1. Mo1 N1 Si1 W1 (Pmm2): PBE density of states within about 0.2 eV of the Fermi energy 0.421 states/eV per atom, ⟨vF⟩ 3.692 10⁵ m/s
2. PtCuAl (I4mm), at 3 GPa: PBEsol density of states within about 0.2 eV of the Fermi energy 0.359 states/eV per atom, ⟨vF⟩ 8.335 10⁵ m/s
3. Au1 In1 O1 (Cmme): SCAN density of states within about 0.2 eV of the Fermi energy 0.074 states/eV per atom
4. Ag1 Li1 (P3m1): PBE density of states within about 0.2 eV of the Fermi energy 0.343 states/eV per atom, ⟨vF⟩ 9.587 10⁵ m/s